| crystal | space group | system | method | result |
|---|---|---|---|---|
| Sc5SiS5 | C2/m | neutral S on the Si site (S_Si), 44-atom cell | DFT (PBEsol) | average DOS within approximately ±0.4 eV of the Fermi level 0.264 states/eV per atom |
| HfZr12Al3 | P4/mmm | neutral missing Zr atom (V_Zr) (site 5 of 5), 32-atom cell | WC | average DOS within approximately ±0.4 eV of the Fermi level 1.116 states/eV per atom |
| Sc5RhPd4 | P4/mmm | - | DFT (PBEsol) | average DOS within approximately ±0.4 eV of the Fermi level 0.688 states/eV per atom |
| TaMo3S7Te | P3m1 | - | HSE06+D3(BJ) | average DOS within approximately ±0.4 eV of the Fermi level 0.183 states/eV per atom |
| LaCrOSe2 | C2/m | substitutional Co impurity at the Cr site (Co_Cr) (12-fold site), 1 in 6 | DFT (PBEsol) | average DOS within approximately ±0.4 eV of the Fermi level 0.200 states/eV per atom; spin polarization around the Fermi energy 45.10 %; total spin magnetic moment of the cell 15.35 μ_B; largest single-site spin moment (m_max) 2.851 μ_B |
| Sc4CS3 | Cmmm | - | BLYP | average DOS within approximately ±0.4 eV of the Fermi level 0.375 states/eV per atom |
| RhCo2Pt | P4/mmm | - | r²SCAN+rVV10 | average DOS within approximately ±0.4 eV of the Fermi level 0.849 states/eV per atom; spin polarization around the Fermi energy -55.52 %; largest single-site spin moment (m_max) 2.202 μ_B |
| Ba6PtNi | P-31c | substitutional Pd impurity at the Pt site (Pd_Pt), 1 in 4 | DFT-LDA | average DOS within approximately ±0.4 eV of the Fermi level 0.865 states/eV per atom |
| AuGa2Se4 | P-42m | neutral missing Se atom (V_Se), 28-atom cell | r²SCAN+SOC | average DOS within approximately ±0.4 eV of the Fermi level 0.362 states/eV per atom |
| Au | R-3m | - | HSE06+D3(BJ) | average DOS within approximately ±0.4 eV of the Fermi level 0.224 states/eV per atom |
| Nb2WSe2Te4 | P3m1 | neutral W on the Te site (W_Te) (site 3 of 4), 36-atom cell | r²SCAN+rVV10 | average DOS within approximately ±0.4 eV of the Fermi level 0.452 states/eV per atom |
| Rh5PtAl6 | C2/m | substitutional Zn impurity at the Al site (Zn_Al) (next to 6 Al, 1 Pt and 7 Rh), 1 in 18 | HSE06 hybrid DFT | average DOS within approximately ±0.4 eV of the Fermi level 0.248 states/eV per atom |